| Compound | Space group | System | Theory | Remark | Distance from the Be atom to its nearest neighbour, P (charge 0) [Å] | Displacement of the Be atom from the lattice site (charge 0) [Å] |
|---|---|---|---|---|---|---|
| zinc blende AlP | F-43m | aluminum-site beryllium | DD-RSH-CAM | this charge state isn't settled | 2.21 | 0.01 |